At the r²SCAN level, PtPdNi2Si4 (Pm) (remark: doubtful: it includes the strain energy of another functional's geometry) shows a ΔH_f of -0.54 eV per atom.